## Al at the Cu/TiN coincidence phase boundary with (111) planes facing each other and Ti-terminated TiN, substituting on the most compressed Cu site, one solute atom per 0.66 nm², matched at 4:3 surface cells, rotated by 30°, TiN strained by -2.4% and -2.4%
r2SCAN results
remark: not checked against measurements; an idealized interface, with no sites tried inside the TiN
E_seg relative to a substitutional site in bulk Cu (negative if bound): 0.00 eV

## diamond-cubic Ge in Fd-3m, Si on Ge's site, neutral, 1e20 defects/cm³
PBEsol (partly with r²SCAN force constants) + T-matrix and Boltzmann transport results
remark: the same calculation in r2SCAN missed its lab check; the host's gap nearly or wholly closes in this functional
mode-averaged phonon-defect scattering rate at ν = 0.5 THz: 0.0055 ns⁻¹
mode-averaged phonon-defect scattering rate at ν = 1 THz: 0.098 ns⁻¹
mode-averaged phonon-defect scattering rate at ν = 1.5 THz: 0.78 ns⁻¹
mode-averaged phonon-defect scattering rate at ν = 2 THz: 5.9 ns⁻¹
mode-averaged phonon-defect scattering rate at ν = 3 THz: 31 ns⁻¹
mode-averaged phonon-defect scattering rate at ν = 4 THz: 5.0 ns⁻¹